Simulation summary

Calculations on Th3B2N3 (Cmmm) with r²SCAN+rVV10 yield a shear modulus G of 107 GPa and an E-modulus of 271 GPa.
With DFT (r2SCAN), we obtain for La3RuIn (Pm-3m) a shear modulus G of 19 GPa and an E-modulus of 52 GPa.
With r²SCAN+U+rVV10, we obtain for TiGeO3 (R-3) a shear modulus G of 29 GPa and an E-modulus of 73 GPa.
With r²SCAN+rVV10, we obtain for Rb2Pb2Te3 (C2/c) a shear modulus G of 9 GPa and an E-modulus of 23 GPa.
With DFT (r2SCAN), we obtain for tetragonal ZrOS (P4/nmm) a shear modulus G of 93 GPa and an E-modulus of 238 GPa.
Calculations on CdGaPS (R3m) with DFT (r2SCAN) yield a shear modulus G of 34 GPa and an E-modulus of 89 GPa.
Calculations on Mg3BN3 (P63/mmc) with DFT-PBEsol yield a shear modulus G of 36 GPa and an E-modulus of 98 GPa.
With r²SCAN+U+rVV10, we obtain for crednerite (CuMnO2) a shear modulus G of 43 GPa and an E-modulus of 117 GPa.
With DFT (r2SCAN), we obtain for Ti4MnSb2 (I4/mcm) a shear modulus G of 59 GPa and an E-modulus of 143 GPa.
With r²SCAN+rVV10, we obtain for Mg2BiN (Imma) a shear modulus G of 40 GPa and an E-modulus of 102 GPa.
Calculations on Mg3RuO6 (R-3) with DFT (r2SCAN) yield a shear modulus G of 63 GPa and an E-modulus of 165 GPa.
With DFT (r2SCAN), we obtain for DyUN2 (R-3m) a shear modulus G of 110 GPa and an E-modulus of 274 GPa.
Calculations on Th3B2C3 (P2/m) with DFT (r2SCAN) yield a shear modulus G of 81 GPa and an E-modulus of 200 GPa.
Calculations on TaRu3 (Pm-3m) with DFT (r2SCAN) yield a shear modulus G of 137 GPa and an E-modulus of 358 GPa.
With DFT (r2SCAN), we obtain for Sr(SCN)2 (C2/c) a shear modulus G of 15 GPa and an E-modulus of 39 GPa.
With DFT (r2SCAN), we obtain for Fe4AlGe (C2/m) a shear modulus G of 71 GPa and an E-modulus of 184 GPa.
Calculations on SrV4O8 (C2/m) with r²SCAN+U yield a shear modulus G of 40 GPa and an E-modulus of 104 GPa.
Calculations on farringtonite Mg3(PO4)2 with DFT (r2SCAN) yield a shear modulus G of 46 GPa and an E-modulus of 116 GPa.
Calculations on Hf2CoCuGe2 (P3m1) with DFT (r2SCAN) yield a shear modulus G of 91 GPa and an E-modulus of 227 GPa.
Calculations on LaRhHg (P-62m) with DFT (r2SCAN) yield a shear modulus G of 17 GPa and an E-modulus of 47.6 GPa.
With DFT (r2SCAN), we obtain for Zr4CuGa (I422) a shear modulus G of 36 GPa and an E-modulus of 99 GPa.
Calculations on ZrNb2C2 (R-3m) with DFT (r2SCAN) yield a shear modulus G of 133 GPa and an E-modulus of 333 GPa.
With DFT (r2SCAN), we obtain for ZrTaC2 (R-3m) a shear modulus G of 209 GPa and an E-modulus of 503 GPa.
Calculations on CaZrN2 (R-3m) with DFT (r2SCAN) yield a shear modulus G of 133 GPa and an E-modulus of 319 GPa.